First-principles data

Q: What does rev-vdW-DF2 give for SO2Cl2 in Fdd2?
A: The mass per unit volume is 2.08 g/cm^3 and the decomposition energy ΔEd (compound minus competing phases) is -53 meV atom⁻¹.

Q: What does PBE give for BaRu2O6 in P-31m?
A: The mass per unit volume is 5.28 g/cm^3, the decomposition energy ΔEd (compound minus competing phases) is -66 meV atom⁻¹ and the cohesive energy per atom is 5.28 eV per atom.

Task: estimate the r²SCAN+rVV10 result for Pd₂CuBiO₆ in Cmmm, #65.
Answer: mass per unit volume 8.06 g/cm^3, decomposition energy ΔEd (compound minus competing phases) 90 meV atom⁻¹, cohesive energy per atom 4.02 eV per atom and D(EF) 0.33 per eV per atom

Task: estimate the r²SCAN+U result for FeKRb₂F₅ in Imm2, #44.
Answer: mass per unit volume 3.55 g/cm^3 and decomposition energy ΔEd (compound minus competing phases) 103 meV atom⁻¹

Q: What does r2SCAN give for CoBa₄O₅ in Pmmm, #47?
A: The mass per unit volume is 6.03 g/cm^3 and the cohesive energy per atom is 5.14 eV per atom.

Q: What does r²SCAN+U give for VHPO₄ in Cmcm, #63?
A: The mass per unit volume is 3.89 g/cm^3 and the decomposition energy ΔEd (compound minus competing phases) is 158 meV atom⁻¹.

Q: What does r2SCAN give for Hf3ZrO8 in Pm?
A: The mass per unit volume is 10.49 g/cm^3, the decomposition energy ΔEd (compound minus competing phases) is 109 meV atom⁻¹ and the cohesive energy per atom is 7.64 eV per atom.

Q: What does PBE give for Mn2Fe7Pt3Si8 in P4/mmm?
A: The mass per unit volume is 9.28 g/cm^3, the decomposition energy ΔEd (compound minus competing phases) is 68 meV atom⁻¹, the cohesive energy per atom is 5.22 eV per atom and the D(EF) is 0.30 per eV per atom.

Task: estimate the r²SCAN+rVV10 result for rhombohedral double perovskite OsCrSr₂O₆.
Answer: mass per unit volume 7.26 g/cm^3, decomposition energy ΔEd (compound minus competing phases) -91 meV atom⁻¹ and cohesive energy per atom 5.83 eV per atom

Q: What does r2SCAN give for Al₂MgGeO₆ in R3, #146?
A: The mass per unit volume is 4.56 g/cm^3 and the cohesive energy per atom is 5.77 eV per atom.

Task: estimate the r²SCAN+rVV10 result for Bi₂Ni₃S₂ in R3̄m, #166.
Answer: mass per unit volume 8.84 g/cm^3, decomposition energy ΔEd (compound minus competing phases) 56 meV atom⁻¹, cohesive energy per atom 3.99 eV per atom and D(EF) 0.41 per eV per atom
Measurements on Bi2Ni3S2 (parkerite, Pmc21) find a density of 8.4 g/cm³.

Q: What does r²SCAN+U give for mullite-type Al₂Fe₂Bi₂O₉?
A: The mass per unit volume is 6.20 g/cm^3 and the decomposition energy ΔEd (compound minus competing phases) is 18 meV atom⁻¹.

Q: What does r²SCAN+rVV10 give for BAsO₃ in Pbcm, #57?
A: The mass per unit volume is 3.61 g/cm^3, the decomposition energy ΔEd (compound minus competing phases) is 61 meV atom⁻¹ and the cohesive energy per atom is 5.46 eV per atom.

Task: estimate the r2SCAN result for U₅Si₃C in P6₃/mcm, #193.
Answer: mass per unit volume 11.68 g/cm^3, cohesive energy per atom 5.77 eV per atom and D(EF) 1.47 per eV per atom

Q: What does r2SCAN give for CoSr₂O₂Br₂ in I4/mmm, #139?
A: The mass per unit volume is 5.05 g/cm^3, the decomposition energy ΔEd (compound minus competing phases) is 8 meV atom⁻¹ and the cohesive energy per atom is 4.64 eV per atom.

Task: estimate the r2SCAN result for NiTiGe in Pnma, #62.
Answer: mass per unit volume 7.23 g/cm^3, decomposition energy ΔEd (compound minus competing phases) 48 meV atom⁻¹, cohesive energy per atom 5.11 eV per atom and D(EF) 0.12 per eV per atom
Measurements on it find a density of 7.11 g/cm³ (NiTiSi type, 293 K, X-ray density, X-ray diffraction).

Q: What does r²SCAN+U give for FeSr₄O₅ in Cmcm, #63?
A: The mass per unit volume is 4.92 g/cm^3 and the decomposition energy ΔEd (compound minus competing phases) is 43 meV atom⁻¹.

Task: estimate the r²SCAN+rVV10 result for K2NiP2 in Cmcm.
Answer: mass per unit volume 2.77 g/cm^3, decomposition energy ΔEd (compound minus competing phases) -32 meV atom⁻¹ and cohesive energy per atom 3.35 eV per atom

Q: What does r²SCAN+rVV10 give for YLuTl₂Te₄ in I4̄2m, #121?
A: The mass per unit volume is 7.15 g/cm^3, the decomposition energy ΔEd (compound minus competing phases) is 219 meV atom⁻¹ and the cohesive energy per atom is 3.94 eV per atom.

Q: What does r2SCAN give for TiMgN₂ in R3̄m, #166?
A: The mass per unit volume is 4.23 g/cm^3.

Q: What does r2SCAN give for MoSi2-type PdTi₂?
A: The mass per unit volume is 7.03 g/cm^3, the decomposition energy ΔEd (compound minus competing phases) is -42 meV atom⁻¹, the cohesive energy per atom is 4.94 eV per atom and the D(EF) is 0.58 per eV per atom.

Task: estimate the r2SCAN result for Li3Pd in Pm-3n.
Answer: mass per unit volume 3.60 g/cm^3, decomposition energy ΔEd (compound minus competing phases) 28 meV atom⁻¹, cohesive energy per atom 2.45 eV per atom and D(EF) 0.25 per eV per atom

Q: What does PBE give for AuSr in Cmcm, #63 (spin-paired calculation)?
A: The mass per unit volume is 7.83 g/cm^3, the cohesive energy per atom is 3.11 eV per atom and the D(EF) is 0.64 per eV per atom.

Task: estimate the r2SCAN result for AlF3 in Cmmm.
Answer: mass per unit volume 2.81 g/cm^3, decomposition energy ΔEd (compound minus competing phases) 50 meV atom⁻¹ and cohesive energy per atom 5.38 eV per atom
In experiments on AlF3 (R-3c), the density is 3.197 g/cm³ (293 K) and the cohesive energy is 2067.5 kJ/mol (298 K, enthalpy of atomisation at 298.15 K).